According to HSE06, the (100) surface of ScAlGe (P4/nmm) (3.9 Å film) has a WF of 4.0 eV.
At the PBEsol+SOC level, a P-for-S substitution (site 4 of 4) in MnS₄Sb₂ (P1̄) (1/16 substitution) (remark: not the ground state) shows a total spin magnetic moment of the cell of 18.99 μ_B, a maximum local spin moment of 4.215 μ_B and a largest orbital moment magnitude on any atom of 0.006 μ_B.